First-principles data

According to PBE+D3(BJ), an isolated sheet of Re3S4Cl (P-1, #2) (layer number N = 1) has an electron affinity of 5.28 eV.
According to PBE, a (11-20) slab of CdHgS2 (R3m, #160) (film thickness 4.2 Å) has an electron affinity of 4.19 eV.
At the r2SCAN level, a (11-20) slab of In4AlP3Sb2 (R3m, #160) (film thickness 4.3 Å) shows an electron affinity of 3.56 eV.
According to vdW-DF2, a (11-20) slab of KCaCO3F (P-6m2, #187) (film thickness 7.7 Å) (remark: doubtful: it includes the strain energy of another functional's geometry) has a surface energy of 0.64 J/m2.
At the r2SCAN level, K4CdAsP (R3m, #160) shows a mean electron effective mass of 0.27 m_e.
According to PBEsol, neutral B at an interstitial site in Ta2Nb3N5 (P-6m2, #187) (40-atom host supercell, chemical potentials taken from the elemental phases) has a formation energy of 4.90 eV.
At the LDA level, a Cl-on-S substitution (site 1 of 2) in Ga2SeS (R3m, #160) (1 of 8 replaced) (remark: doubtful: it includes the strain energy of another functional's geometry) shows a substitution energy of 0.86 eV.
At the PBEsol level, SrHfTa2O8 (Cm) shows a mean distance from Ta to its 6 nearest neighbours of 1.989 Å.
According to TPSS, Bi substituting for Sb in Hf4CoIr3Sb4 (P-43m) (1 in 8) has a computed widest gap near the Fermi level of 1.112 eV and a computed gap between filled and empty levels of 1.112 eV.
According to r2SCAN, the (001) surface of PdNiSi2 (P21/m) (17.8 Å film) has a density of states within about 0.2 eV of the Fermi level of 0.347 states/eV per atom.
According to HSE06@PBE, In2SeS (Cm, #8) has a computed smallest direct gap of 1.173 eV.
According to PBE0@PBE, a (110) slab of Rb2ClBr (P4/mmm, #123) (film thickness 11.6 Å) has a computed smallest direct gap of 5.771 eV.